Simulation summary

At the ωB97X-D3(BJ) level, the reactant complex of the gas-phase abstraction MoH2(EtCp)2 + OH → MoH2(cyclo[C(CHCH3)CHCHCHCH])(EtCp) + H2O (doublet) shows a C-H distance (bond that the reaction breaks) of 1.10 Å, a C-H Mayer bond order (bond that the reaction breaks) of 0.90, a O-H distance (bond that the reaction forms) of 2.32 Å and a O-H Mayer bond order (bond that the reaction forms) of 0.00.

At the ωB97X-D3(BJ) level, the formation of Ga(CH3CH)(C2H5)2 and CHF3 from Ga(C2H5)3 and CF3 via gas-phase abstraction shows a C-H distance (reacting bond in the first reactant) of 1.11 Å, a C-H Mayer bond order (reacting bond in the first reactant) of 0.92, a Hirshfeld charge on the Ga in the first reactant of 0.50 e and a Hirshfeld charge on the C at the reaction site in the first reactant of -0.23 e.

At the ωB97X-D3(BJ) level, the reactant complex of the gas-phase abstraction Mo((CH3)3CN)2(N(CH3)2)2 + H → Mo((CH3)3CN)2(CH3NCH2)(N(CH3)2) + H2 (doublet) shows a C-H distance (bond that the reaction breaks) of 1.11 Å, a C-H Mayer bond order (bond that the reaction breaks) of 0.95, a H-H distance (bond that the reaction forms) of 2.93 Å and a H-H Mayer bond order (bond that the reaction forms) of 0.00.

At the ωB97X-D3(BJ) level, an oxidative-addition intermediate for RuCl2(CO)2(g) + CH4(g) → RuH(CH3)Cl2(CO)2(g) (singlet, with both the old and the new bonds) shows a C-H distance (bond that the reaction breaks) of 1.12 Å, a C-H Mayer bond order (bond that the reaction breaks) of 0.85, a Ru-C distance (bond that the reaction forms) of 2.59 Å, a Ru-C Mayer bond order (bond that the reaction forms) of 0.20, a Ru-H distance (bond that the reaction forms) of 2.05 Å and a Ru-H Mayer bond order (bond that the reaction forms) of 0.11.

According to ωB97X-D3(BJ), the transition state of the gas-phase oxidative addition Mo(EtCp)2 + CH4 → MoH(EtCp)2(CH3) (singlet path) has a C-H distance (breaking bond) of 1.38 Å, a C-H Mayer bond order (breaking bond) of 0.41, a Mo-C distance (forming bond) of 2.38 Å, a Mo-C Mayer bond order (forming bond) of 0.58, a Mo-H distance (forming bond) of 1.72 Å and a Mo-H Mayer bond order (forming bond) of 0.50.

At the ωB97X-D3(BJ) level, the reactant complex of the gas-phase abstraction Sc(Me-amd)3 + H → Sc(CH3NC(CH3)NCH2)(Me-amd)2 + H2 (doublet; Me-amd: N,N'-dimethylacetamidinate) shows a C-H distance (bond that the reaction breaks) of 1.11 Å, a C-H Mayer bond order (bond that the reaction breaks) of 0.93, a H-H distance (bond that the reaction forms) of 2.79 Å and a H-H Mayer bond order (bond that the reaction forms) of 0.00.

According to ωB97X-D3(BJ), the transition state of the gas-phase abstraction Ir(acac)3 + H → Ir(CH3C(O)CHC(CH2)O)(acac)2 + H2 (doublet path; acac: acetylacetonate) has a C-H distance (breaking bond) of 1.32 Å, a C-H Mayer bond order (breaking bond) of 0.51, a H-H distance (forming bond) of 0.96 Å and a H-H Mayer bond order (forming bond) of 0.48.

According to ωB97X-D3(BJ), the reactant complex of the gas-phase abstraction Rh(MeCp)(chd) + O → Rh(cyclo[C(CH2)CHCHCHCH])(chd) + OH (triplet; chd: 1,3-cyclohexadiene) has a C-H distance (bond that the reaction breaks) of 1.10 Å, a C-H Mayer bond order (bond that the reaction breaks) of 0.96, a O-H distance (bond that the reaction forms) of 3.10 Å and a O-H Mayer bond order (bond that the reaction forms) of 0.00.

According to ωB97X-D3(BJ), gas-phase abstraction from B(CH3)3 by atomic chlorine to form B(CH2)(CH3)2 and HCl has a C-H distance (reacting bond in the first reactant) of 1.11 Å, a C-H Mayer bond order (reacting bond in the first reactant) of 0.91 and a Hirshfeld charge on the C at the reaction site in the first reactant of -0.22 e.

According to ωB97X-D3(BJ), the reactant complex of the gas-phase abstraction W((CH3)3CN)2(N(CH3)2)2 + H → W(CH3C(CH2)(CH3)N)((CH3)3CN)(N(CH3)2)2 + H2 (doublet) has a C-H distance (bond that the reaction breaks) of 1.10 Å, a C-H Mayer bond order (bond that the reaction breaks) of 0.96, a H-H distance (bond that the reaction forms) of 3.26 Å and a H-H Mayer bond order (bond that the reaction forms) of 0.00.